DFT results

HSE06 predicts that a Mg substitutional on Si neighboring an O substitutional on N (MgSi–ON) in beta-trisilicon tetranitride (charge 0, spin 1/2, on the N site with 3 Si at a mean 1.74 Å, about C1 symmetry, nucleus: N with 2 Si at 1.74 Å and 1 Mg at 2.00 Å, with the most spin) has a nitrogen-14 hyperfine interaction tensor eigenvalue closest to zero of -12.2 MHz, a ¹⁴N principal hyperfine coupling constant (middle by magnitude) of -12.3 MHz, a largest-magnitude principal component of the nitrogen-14 hyperfine interaction of 95.2 MHz and a core spin-polarisation contribution to the ¹⁴N Fermi contact term of -35.3 MHz.